Calculated properties

Calculations on In2La3 [Immm, no. 71] with HSE06 yield a calculated VBM–CBM gap of 0.00 eV.
With revTPSS, we obtain for a (110)-oriented surface of Li2SiO3 [Cmc21, no. 36] (film thickness 14.0 Å) a calculated VBM–CBM gap of 4.56 eV.
With PBEsol, we obtain for a (010)-oriented surface of ZnNiRh4 [C2/m, no. 12] (film thickness 3.9 Å) a calculated VBM–CBM gap of 0.00 eV.
With TM, we obtain for the (110) surface of InGaAsSb [P4mm] (13.4 Å film) a calculated VBM–CBM gap of 0.00 eV.
With TM, we obtain for a (110) slab of BiFr3 (~10 Å thick) a calculated VBM–CBM gap of 0.00 eV.
Calculations on a (101) slab of W2Ca3N6 (thickness ≈ 8 Å, indices referred to the ordered cell, P substituted for the outermost N) with HISS yield a calculated VBM–CBM gap of 1.57 eV.
Calculations on Zn2AuY3 [P-3m1, no. 164] with HSE06 yield a calculated VBM–CBM gap of 0.00 eV.
With MGGAC, we obtain for Zn2AgLiPd2Ba2 [Pm, no. 6] a calculated VBM–CBM gap of 0.00 eV.
With HSE06+D3(BJ), we obtain for ordered Ta0.5Nb0.5Se0.25S2.75 [Pm, no. 6] (remark: doubtful) a calculated VBM–CBM gap of 0.36 eV.
With HSE06, we obtain for a (100) slab of ZnAu5Sr (around 11 angstroms thick, outermost gold swapped out for platinum) a calculated VBM–CBM gap of 0.00 eV.
Calculations on the (11-20) surface of AgCuAl4 [P3m1] (8.5 Å film) with HSE06 yield a calculated VBM–CBM gap of 0.00 eV.
Calculations on a (11-20)-oriented surface of Cd2Th [P6/mmm, no. 191] (film thickness 12.5 Å) with HISS yield a calculated VBM–CBM gap of 0.00 eV.
With mBEEF, we obtain for a (10-10)-oriented surface of Ga2Pd2ScLa [P-3m1, no. 164] (film thickness 15.4 Å) a calculated VBM–CBM gap of 0.00 eV.
Calculations on ZrS2IBr [P-1, no. 2] with LDA yield a calculated VBM–CBM gap of 1.18 eV.
With PBEsol, we obtain for In3Ti [I4/mmm, no. 139] a calculated VBM–CBM gap of 0.00 eV.
With HSEsol, we obtain for the (010) surface of MnNi5 [Cmmm] (10.5 Å film) a calculated VBM–CBM gap of 0.00 eV.
With LAK, we obtain for SrS3 [Aea2, no. 41] a calculated VBM–CBM gap of 1.64 eV.
Calculations on the (010) surface of Cs2NaVO4 [P21/m] (15.3 Å film) with HSE03+SOC yield a calculated VBM–CBM gap of 4.74 eV.
Calculations on CaFeSn3 [I4mm] with LDA yield a calculated VBM–CBM gap of 0.00 eV.
With LDA, we obtain for ScSe5 [Cmcm, no. 63] a calculated VBM–CBM gap of 0.00 eV.
With LDA, we obtain for a (110)-oriented surface of Au8Ge [I4/mmm, no. 139] (film thickness 18.5 Å) a calculated VBM–CBM gap of 0.00 eV.
With HSE06, we obtain for a (001) slab of CrP4 (around 11 angstroms thick, outermost phosphorus swapped out for antimony) a calculated VBM–CBM gap of 0.00 eV.
Calculations on Cu6PtPdCd4 [R-3m, no. 166] with r2SCAN yield a calculated VBM–CBM gap of 0.00 eV.
With HSE06, we obtain for a (110)-oriented surface of ordered TiGe0.5Si1.5 [Pmm2, no. 25] (film thickness 4.5 Å) a calculated VBM–CBM gap of 0.00 eV.